First-principles data

[ωB97X-D3(BJ)] gaseous Ni(CO)3(thf)⁻, doublet, in loosely held pieces, anion of: tricarbonyl(tetrahydrofuran)nickel: minimum internuclear distance r_min(Ni–C) = 1.772 Å
[PBE0-D3(BJ)] gaseous Ni(EtCp)2: shortest center-to-ligand Ni-C distance = 2.176 Å, upper end of the range of central Ni to ligand C distances = 2.189 Å, q(Ni) of the central atom, IAO = 1.15 e, Q_Bader of the central Ni = 0.84 e